First-principles data

hexagonal Sr4Nb2O9 (P63/m) was studied in r²SCAN, where its nearest neighbours (Nb–O) equals 1.88 Å and its nearest neighbours (Sr–O) equals 2.46 Å.

orthorhombic NpTe3 (Cmcm) was studied in r²SCAN+rVV10, where its nearest neighbours (Te–Te) equals 3.08 Å and its nearest neighbours (Np–Te) equals 3.21 Å.

Within r²SCAN, orthorhombic Ca2MgP2 (Cmc21) is found to have a nearest neighbours (Mg–P) of 2.52 Å and a nearest neighbours (Ca–P) of 2.85 Å.

monoclinic gadolinium hafnate (C2/m) was studied in r²SCAN, where its nearest neighbours (Hf–O) equals 1.95 Å and its nearest neighbours (Gd–O) equals 2.23 Å.

NbP (I41md) was studied in r²SCAN, where its nearest neighbours (Nb–P) equals 2.54 Å.

orthorhombic GeTe2F12 (Pnnm) was studied in r²SCAN, where its nearest neighbours (Ge–F) equals 1.80 Å and its nearest neighbours (Te–F) equals 1.86 Å.

Within r²SCAN, fluorite cadmium(II) fluoride (Fm-3m) is found to have a nearest neighbours (Cd–F) of 2.33 Å.

trigonal Mg5TeSe4 (P3m1) was studied in r²SCAN+rVV10, where its nearest neighbours (Mg–Se) equals 2.57 Å and its nearest neighbours (Mg–Te) equals 2.71 Å.

Within r²SCAN, hexagonal CaRh3B2 (P6/mmm) is found to have a nearest neighbours (Rh–B) of 2.17 Å and a nearest neighbours (Ca–Ca) of 2.91 Å.

Within r²SCAN+U, rhombohedral K2NaVF6 (R-3m) is found to have a nearest neighbours (V–F) of 1.94 Å, a nearest neighbours (Na–F) of 2.21 Å and a nearest neighbours (K–F) of 2.93 Å.

Within r²SCAN, trigonal CaPtSbO6 (P-31c) is found to have a nearest neighbours (Pt–O) of 1.98 Å, a nearest neighbours (Sb–O) of 2.00 Å and a nearest neighbours (Ca–O) of 2.37 Å.

Within r²SCAN, LiTaO3 (R-3c) is found to have a nearest neighbours (Li–O) of 1.96 Å and a nearest neighbours (Ta–O) of 1.98 Å.

Within r²SCAN+rVV10, Cs2Li3I5 (C2/m) is found to have a nearest neighbours (Li–I) of 2.72 Å and a nearest neighbours (Cs–I) of 3.78 Å.

Ca3WO6 (R-3) was studied in r²SCAN, where its nearest neighbours (W–O) equals 1.93 Å and its nearest neighbours (Ca–O) equals 2.29 Å.

Within r²SCAN, magnesium metasilicate post-perovskite is found to have a nearest neighbours (Si–O) of 1.79 Å and a nearest neighbours (Mg–O) of 2.03 Å.

Within r²SCAN+U+rVV10, monoclinic VN2F4 (P2/m) is found to have a nearest neighbours (N–N) of 1.09 Å and a nearest neighbours (V–F) of 1.73 Å.

Within r²SCAN+rVV10, monoclinic Pb2CdO2Cl2 (C2/m) is found to have a nearest neighbours (Cd–O) of 2.15 Å, a nearest neighbours (Pb–O) of 2.30 Å and a nearest neighbours (Cd–Cl) of 2.73 Å.

rhombohedral CaIn2As2 (R-3m) was studied in r²SCAN+rVV10, where its nearest neighbours (In–As) equals 2.69 Å and its nearest neighbours (Ca–As) equals 3.01 Å.

Within r²SCAN+U, rhombohedral InMoF6 (R-3) is found to have a nearest neighbours (Mo–F) of 2.07 Å and a nearest neighbours (In–F) of 2.08 Å.

Within r²SCAN, orthorhombic BeSnN2 (Pna21) is found to have a nearest neighbours (Be–N) of 1.76 Å and a nearest neighbours (Sn–N) of 2.04 Å.

triclinic Ba2Cu2NiF12 (P-1) was studied in r²SCAN+U, where its nearest neighbours (Cu–F) equals 1.86 Å, its nearest neighbours (Ni–F) equals 1.92 Å and its nearest neighbours (Ba–F) equals 2.67 Å.

orthorhombic Bi2SeS2 (Immm) was studied in r²SCAN+rVV10, where its nearest neighbours (Bi–S) equals 2.80 Å and its nearest neighbours (Bi–Se) equals 2.92 Å.

hexagonal Zr4GaC3 (P63/mmc) was studied in r²SCAN, where its nearest neighbours (Zr–C) equals 2.26 Å and its nearest neighbours (Zr–Ga) equals 2.97 Å.

monoclinic Sr3Si2P4 (C2/c) was studied in r²SCAN+rVV10, where its nearest neighbours (Si–P) equals 2.23 Å and its nearest neighbours (Sr–P) equals 3.02 Å.

Within r²SCAN+rVV10, tetragonal MgGaAlSe4 (I-4) is found to have a nearest neighbours (Al–Se) of 2.40 Å, a nearest neighbours (Ga–Se) of 2.41 Å and a nearest neighbours (Mg–Se) of 2.58 Å.

Within r²SCAN+U, orthorhombic ZnFeF4 (Cmmm) is found to have a nearest neighbours (Zn–F) of 1.98 Å and a nearest neighbours (Fe–F) of 2.02 Å.

rhombohedral trinickel tellurate (R3) was studied in r²SCAN+U, where its nearest neighbours (Te–O) equals 1.92 Å and its nearest neighbours (Ni–O) equals 2.02 Å.

trigonal Mg2Al2Se3S2 (P-3m1) was studied in r²SCAN+rVV10, where its nearest neighbours (Al–S) equals 2.16 Å, its nearest neighbours (Al–Se) equals 2.45 Å, its nearest neighbours (Mg–S) equals 2.56 Å and its nearest neighbours (Mg–Se) equals 2.72 Å.

tetragonal YAgOTe (P4/nmm) was studied in r²SCAN, where its nearest neighbours (Y–O) equals 2.28 Å, its nearest neighbours (Ag–Ag) equals 2.86 Å and its nearest neighbours (Ag–Te) equals 2.91 Å.

monoclinic Fe3O2(PO4)2 (P21/c) was studied in r²SCAN+U, where its nearest neighbours (P–O) equals 1.51 Å and its nearest neighbours (Fe–O) equals 1.83 Å.

Within r²SCAN, double perovskite Sr2NdBiO6 is found to have a nearest neighbours (Bi–O) of 2.11 Å, a nearest neighbours (Nd–O) of 2.33 Å and a nearest neighbours (Sr–O) of 2.51 Å.

rhombohedral LuBiO3 (R3c) was studied in r²SCAN, where its nearest neighbours (Lu–O) equals 2.17 Å and its nearest neighbours (Bi–O) equals 2.24 Å.